Simulation summary

Formula  Space group  Method  Lattice constant a [Å]  Lattice constant c [Å]  experiment
CaCd₂  P6₃/mmc, no. 194  DFT-r2SCAN  5.994  9.606  a = 5.98, c = 9.64 Å (MgZn2 type (C14))
C14 Laves phase Li₂Ca  P6₃/mmc, no. 194  DFT-r2SCAN  6.236  10.137  a = 6.26, c = 10.25 Å (MgZn2 type (C14), X-ray diffraction)